Computed values

Q: What does r²SCAN give for tetragonal CaMg3Au4 (P4/mmm, no. 123)?
A: The reflectance (450 nm) is 85 %, the reflectance (550 nm) is 85 %, the reflectance (633 nm) is 82 % and the reflectance (650 nm) is 81 %.

Q: What does r²SCAN give for Ni3Zn (Pmmn)?
A: The field gradient Vzz (Zn) is 0.37 ×10²¹ V/m², the field gradient's asymmetry (Zn) is 0.26, the quadrupole coupling size (Zn) is 1.09 MHz and the highest NQR line (Zn) is 0.324 MHz.

Q: What does r2SCAN+rVV10 give for rhombohedral Cs4Bi2CdCl12 (R-3m, no. 166)?
A: The field gradient Vzz (Bi) is -6.08 ×10²¹ V/m², the field gradient's asymmetry (Bi) is 0.00, the quadrupole coupling size (Bi) is 62.1 MHz, the highest NQR line (Bi) is 10.3 MHz, the field gradient Vzz (Cd) is -0.26 ×10²¹ V/m² and the field gradient's asymmetry (Cd) is 0.00.

Q: What does r2SCAN+rVV10 give for orthorhombic Rb3AlSb2 (Ibam, no. 72)?
A: The electrons per atom (filled shells, Rb 4p) is 6.0, the band centre from the valence band top (filled shells, Rb 4p) is -12.24 eV, the electrons per atom (filled shells, Al 3p) is 2.0, the electrons per atom (filled shells, Sb 5s) is 1.6, the band centre from the valence band top (filled shells, Sb 5s) is -8.27 eV and the electrons per atom (filled shells, Sb 5p) is 4.3.

Q: What does r2SCAN+rVV10 give for orthorhombic CBr3F (Pnma, no. 62)?
A: The energy of formation is -0.3 eV per atom.

Task: estimate the r2SCAN+rVV10 result for orthorhombic BaEuMgSb2 (Cmc21, no. 36).
Answer: plasma frequency 0.40 eV, rms Fermi velocity 1.59 ×10⁵ m/s, resistivity times mean free path 589 ×10⁻¹⁶ Ω m², lowest plasma frequency 0.25 eV, highest plasma frequency 0.53 eV and resistivity times mean free path along best axis 404 ×10⁻¹⁶ Ω m²

Task: estimate the r2SCAN+rVV10 result for monoclinic Ta2NbTe6 (C2/m, no. 12).
Answer: states at Fermi level with spin-orbit coupling 0.35 per eV per atom

Task: estimate the r²SCAN result for Y8CuSe7 (Fm-3m).
Answer: bulk modulus 74 GPa

Q: What does r2SCAN+rVV10 give for Cs2TaI2Br4 (I4/mmm)?
A: The site moments (Ta) is 0.61 μB.

Q: What does r²SCAN give for cubic CuF3 (Im-3, no. 204)?
A: The distance to the next valence band of its spin is 0.00 eV.

Q: What does r2SCAN+rVV10 give for monoclinic C4H10N2S (P21/c, no. 14)?
A: The energy of formation is -0.2 eV per atom.

Task: estimate the r²SCAN result for tetragonal La2Zn5Si3 (P-4m2, no. 115).
Answer: width of hyperbolic range 0.00 eV and mean interband ε2 from 800 to 2500 nm 52

Q: What does r²SCAN give for tetragonal TaV2Ga (P4/mmm, no. 123)?
A: The reflectance (450 nm) is 50 %, the reflectance (550 nm) is 57 %, the reflectance (633 nm) is 54 % and the reflectance (650 nm) is 54 %.

Task: estimate the r²SCAN result for rhombohedral Y4Ti3SnO14 (R-3m, no. 166).
Answer: electron density of states mass 4.4 m_e, effective density of conduction states at 300 K 2.3e+20 per cm³, distance to the next conduction band 0.00 eV, hole mass 1.8 m_e, hole density of states mass 7.5 m_e and effective density of valence states at 300 K 5.2e+20 per cm³

Q: What does r²SCAN give for YMnCoP2 (I-4m2)?
A: The field gradient Vzz (Y) is -2.66 ×10²¹ V/m², the field gradient's asymmetry (Y) is 0.00, the field gradient Vzz (Mn) is -0.73 ×10²¹ V/m², the field gradient's asymmetry (Mn) is 0.00, the quadrupole coupling size (Mn) is 5.81 MHz and the highest NQR line (Mn) is 1.74 MHz.

Q: What does r²SCAN give for Ag2CuAuF6 (P-1)?
A: The hole mass (at 10° from [101]) is 2.9 m_e, the hole mass (at 6° from [1−1−1]) is 8.0 m_e and the hole mass (at 8° from [110]) is 18 m_e.

Task: estimate the r²SCAN result for orthorhombic Sc3Si (Pnma, no. 62) (remark: metallic, and in good metals electrons carry most of the heat).
Answer: bulk over shear modulus 1.64, longitudinal sound speed 6.66 km/s, transverse sound speed 3.86 km/s, mean sound speed 4.29 km/s, Debye temperature 456 K and minimum lattice thermal conductivity 1.0 W/(m K)

Q: What does r2SCAN shifted to the HSE06 gap give for cubic Mg6MnS8 (Fm-3m, no. 225)?
A: The direct absorption at 589 nm is 15 per μm and the efficiency of an ideal solar cell 0.5 μm thick by direct absorption is 19.6 %.

Task: estimate the r2SCAN+rVV10 shifted to the HSE06 gap result for MnFeSe2 (P-4m2).
Answer: theoretical onset above band gap 0.03 eV, onset of direct absorption at 10 per μm 2.42 eV, direct absorption at 589 nm 3.2 per μm and efficiency of an ideal solar cell 0.5 μm thick by direct absorption 22.6 %

Q: What does r²SCAN give for monoclinic CaCeY2N4 (P2/m, no. 10)?
A: The hole mass (along b) is 0.70 m_e, the hole mass (at 9° from [101]) is 0.83 m_e and the hole mass (at 9° from [10−1]) is 0.98 m_e.

Q: What does r²SCAN give for monoclinic Co4Si5 (P21/m, no. 11)?
A: The electrons per atom (filled shells, Co 3d) is 8.1, the band centre from the Fermi level (filled shells, Co 3d) is -2.10 eV, the electrons per atom (filled shells, Si 3p) is 2.8 and the band centre from the Fermi level (filled shells, Si 3p) is -4.57 eV.

Q: What does r2SCAN+U+rVV10 give for Rb2VI5 (Cm)?
A: The electron mass (normal to the ab plane) is 20 m_e.

Q: What does r²SCAN give for rhombohedral NaSn4(PO4)3 (R3c, no. 161)?
A: The electron density of states mass is 5.2 m_e, the effective density of conduction states at 300 K is 2.9e+20 per cm³, the distance to the next conduction band is 0.00 eV, the hole mass is 6.4 m_e, the hole density of states mass is 7.2 m_e and the effective density of valence states at 300 K is 4.9e+20 per cm³.

Task: estimate the r2SCAN+rVV10 result for monoclinic RbPCl6 (C2/c, no. 15).
Answer: energy of formation -1.2 eV per atom